We ran r2SCAN on Ga₃AlO₆ in Cm and found that its net moment is 0.00 μB/atom. When Au₃ZnGa₃ in R3m is calculated with PBEsol, the net moment is 0.00 μB/atom. When Zn₃GaO₃N in P3m1 is calculated with HSE06, the net moment is 0.00 μB/atom. We ran r2SCAN+rVV10 on AlH₂SI₃ in P2₁ and found that its net moment is 0.00 μB/atom. We ran r2SCAN+rVV10 on NaInSeS in R3m and found that its net moment is 0.00 μB/atom. When Li7MgCu4Ge3Si in R3m is calculated with r2SCAN+rVV10, the net moment is 0.00 μB/atom. When ZnB₄P₄ in R3m is calculated with r2SCAN, the net moment is 0.00 μB/atom. We ran r2SCAN on InGa₃O₄(OH)₄ in Pm and found that its net moment is 0.00 μB/atom. We ran PBEsol on Rb6BaSnNb6O21 in R3 and found that its net moment is 0.00 μB/atom. When BiMgSiS₄ in P4/nnc is calculated with r2SCAN, the net moment is 0.00 μB/atom. When Lu6WO12 in P21/c is calculated with r2SCAN, the net moment is 0.00 μB/atom. When CaYTe₂ in Fd3̄m is calculated with r2SCAN, the net moment is 0.00 μB/atom. We ran HSE06 on Tm₂SnS₅ in Imm2 (remark: 4f moments left out) and found that its net moment is 0.00 μB/atom. We ran HSE06 on AlWO₄ in C2/m and found that its net moment is 0.00 μB/atom. We ran r2SCAN+U on MgCrV(PO₄)₂F₂ in P1̄ and found that its net moment is 0.00 μB/atom. We ran r2SCAN+U on K2Cu2(SeO3)3 in P21/c and found that its net moment is 0.00 μB/atom. When Zn₃Te₂S in P2₁ is calculated with r2SCANh, the net moment is 0.00 μB/atom. We ran r2SCAN+rVV10 on InGeSiP in Pmn21 and found that its net moment is 0.00 μB/atom. When Ag₅TlSe in P4/nmm is calculated with rev-vdW-DF2, the net moment is 0.00 μB/atom. We ran r2SCAN+rVV10 on NaC₄ in C2/m and found that its net moment is 0.00 μB/atom. When GaSiAsSe in C2/m is calculated with vdW-DF3-opt2, the net moment is 0.00 μB/atom. We ran r2SCAN+D4 on HfZrMoTe2 in I4mm and found that its net moment is 0.00 μB/atom. When CsTl₂LaSeS₂ in P2₁/m is calculated with r2SCAN+rVV10, the net moment is 0.00 μB/atom. When Na2Sr2(SO4)3 in I213 is calculated with HSE06, the net moment is 0.00 μB/atom. When CaHg₃Ti₄O₁₂ in Im3̄ is calculated with r2SCAN, the net moment is 0.00 μB/atom. We ran r2SCAN on YPb3 in Pm-3m and found that its net moment is 0.00 μB/atom. We ran r2SCAN on Sr4Ti4O11 in Amm2 (remark: the magnetic order is undecided) and found that its net moment is 0.10 μB/atom. We ran r2SCAN on Sr₂AlIrO₆ in Fm3̄m and found that its net moment is 0.00 μB/atom. When LuAlO₃ in P6₃/mmc is calculated with r2SCAN, the net moment is 0.00 μB/atom. When Mg₄RhPtAgCd in P4/mmm is calculated with r2SCAN, the net moment is 0.00 μB/atom. When BiZn₂BF₄ in I4̄ is calculated with HSE06, the net moment is 0.00 μB/atom. We ran r2SCAN on Ge₂As₂S₇ in Fdd2 and found that its net moment is 0.00 μB/atom.